First-principles data

Within DFT (r2SCAN), titanium(IV) oxide (TiO2) [I4_1/amd] (anatase, pulled along [110] with all other stresses relaxed to zero) is found to have a minimum eigenvalue of the acoustic tensor at 5% tensile strain of 44.2 GPa.

cobalt metal (Co) [P6_3/mmc] (under uniaxial tension along [2-1-13], all other stress components relaxed) was studied in DFT-PBEsol (remark: past the first instability in PBEsol), where its minimum eigenvalue of the acoustic tensor at 8.8% tensile strain equals -60.4 GPa and its minimum eigenvalue of the acoustic tensor at 10% tensile strain equals -1043.6 GPa.